the reaction AlH(CH3)2* → AlH(CH3)* + CH3* on Al-terminated γ-TiAl(110) precovered with 17.5 Al per nm² (periodic surface cell of 1.37 square nanometres) was studied in rev-vdW-DF2 (remark: this method puts whole depositions too far uphill; an adsorbed state may be short-lived), where its reaction energy with each species adsorbed separately equals 0.09 eV.
A Ga atom (bonded to 2 N at 1.89 to 1.94 Å and 1 Ga at 2.46 Å; 2.8 Å from the defect's centre; 1.9 Å into the GaN from the interface) at an N vacancy with added 2 H (charge +3; 0.3 Å into the amorphous SiO2 from the interface) in a stack of SiO2 film on the GaN(1-100) substrate was studied in HSE06 ΔSCF (remark: atoms' shifts narrowly missed their lab check; one small model of the interface; atoms move off their sites; the passivant doesn't stay bonded at the defect; a lower structure may be missing), where its defect-induced shift in the Ga 2p binding energy of the same atom equals 0.87 eV.
Within LAK on r2SCAN geometries, an O atom (bonded to 3 In and 1 Ga; 3.08 Å from the defect) at an O vacancy with one H 2.2 Å away (charge -1; as H on metal; the missing O was bonded to 1 In, 1 Ga and 2 Zn; the metals nearest to the vacant site are Ga at 1.7 Å, Zn at 1.8 Å, Zn at 2.3 Å, In at 2.4 Å and Zn at 2.9 Å) in InGaZnO4 (amorphous, quench rate = 3 K/ps) (remark: such values missed their lab check; a learned potential made the glass; metals trap two of the electrons, and in HSE06 such forms are almost never as stable as charge +1) is found to have a C_Q(¹⁷O) of -1.53 MHz.
The (Au_Si + Li_i) complex in diamond cubic elemental silicon (charge +1, spin 3/2, about C3v symmetry, nucleus: Si with 4 Si at 2.34 to 2.35 Å, 6.08 Å from the atom with the most spin, mean of 3 alike) was studied in r2SCAN on HSE06 geometries (remark: the ground state is unsure), where its Voronoi spin population of the atom equals 0.032 electrons.
A Si dangling bond (backed by three Si, a centre of the Pb family) near the interface of (110) silicon with a SiO2 overlayer (0.9 Å into the Si from interface 1, total charge 0, reaction: Si• + HF → Si-F + H) was studied in HISS (remark: one path at one site in one model; not checked against measurements), where its reaction energy for infinitely separated reactants and products equals 0.23 eV.
[ZnI(H2O)5]⁺(aq) + I⁻(aq) ⇌ [ZnI2(H2O)2](aq) + 3 H2O was studied in PBE0-D3(BJ)/SMD//B3LYP-D4 with 12 explicit outer waters (remark: the same calculation in ωB97M-V/SMD missed its lab check; the method's mean absolute error on like measurements is 3.3 log units), where its log10 of the stability constant at 25 °C equals 2.8.
a near-interface arsenic vacancy in the Al2O3/In-terminated InAs(001) stack (2.0 Å deep in InAs, measured from interface 1 (upper cation-terminated (001) face of InAs against Al2O3), 4 In neighbours) was studied in DFT-HSE06 (remark: one site in one model; a nearby site is lower; a lower state of another sort isn't counted; includes a wider rearrangement of the stack; the defect moves or rebonds away from this site; not converged with the cell's size; this method missed its lab check), where its disproportionation energy U_eff for 2 D^q → D^(q+1) + D^(q−1), q = +2 equals -0.36 eV.
Within rev-vdW-DF2, MoOCl on the Si-terminated (110) surface of Mo3Si precovered with 8.9 O/nm² (periodic surface cell of 1.35 square nanometres) (remark: the surface itself rearranges; the layer rearranges into a higher form than its reference, and a lower one may exist; the layer has a lower arrangement that the search missed) is found to have a smallest bond length between Mo of the adsorbate and Si of the surface of 2.40 angstrom, a minimum Mo(ads)-Mo(surf) bond distance of 2.89 angstrom, a smallest bond length between O of the adsorbate and Si of the surface of 1.66 angstrom, a d(Mo–Cl) in the adsorbate of 2.26 angstrom and a d(Mo–O) in the adsorbate of 1.92 angstrom.
H3PO4-promoted aqueous hydrolysis of the Si–H bond in a SiH2(SiH3)-H cluster representing silicon (3 additional explicit water molecules, 1 M etchant, direct pathway without adduct formation) was studied in r2SCAN-D4/SMD//B3LYP-D4 (remark: this method missed its lab check), where its relative Gibbs energy of the pre-reactive complex (25 °C, separated reactants as zero) equals 32.9 kJ mol⁻¹, its free energy barrier measured from the isolated reactants at 25 °C for forming Si–O and breaking Si–H with 3 H transfers equals 118.7 kJ mol⁻¹ and its Gibbs free energy change from the separated reactants to the product complex at 25 °C equals -30.5 kJ mol⁻¹.
Ta diffusing by the vacancy mechanism in hafnium metal (P63/mmc) (on the Hf sublattice, in a pair with one Hf vacancy) was studied in PBEsol on r2SCAN geometries (remark: the same calculation in r2SCAN missed its lab check on differences between solutes), where its activation energy of diffusion with equilibrium vacancies equals 3.27 eV and its Q at fixed vacancy concentration equals 0.91 eV.
Within harmonic transition-state theory on r2SCAN+rVV10//rev-vdW-DF2, the reaction CH3F* → CH3* + F* on Ni/Si-terminated NiSi(010) (axes b < a < c) (remark: the same calculation in rev-vdW-DF2 missed its lab check on barriers; a structure isn't fully relaxed) is found to have a log10(kf/s⁻¹) at 200 °C of 8.0, a log10(kf/s⁻¹) at 300 °C of 8.8, a log10(kf/s⁻¹) at 400 °C of 9.4, a log10(k_rev/s⁻¹) at 300 °C, per site at unit coverages of -16.7 and a log10 of the reaction probability per gas-surface collision at 300 °C of -3.1.
The (Al_Si + Al_Si) complex in hafnon (hafnium orthosilicate) (ground-state configuration in each charge state) was studied in DFT-HSE06 (remark: the pair may not be bound; not checked against measurements), where its defect level E(0/-2) − Ev, hydrostatic strain with ΔV/V₀ = -1.5% equals 1.231 eV, its defect level E(0/-2) − Ev, hydrostatic strain with ΔV/V₀ = +1.5% equals 1.177 eV, its defect level E(0/-2) − Ev, (001) biaxial strain of -2% equals 1.271 eV, its defect level E(0/-2) − Ev, (001) biaxial strain of +2% equals 1.148 eV, its (0/-2) charge transition level above the VBM at -1% strain under uniaxial stress along [100], most favorable defect orientation equals 1.227 eV and its (0/-2) charge transition level above the VBM at +1% strain under uniaxial stress along [100], most favorable defect orientation equals 1.201 eV.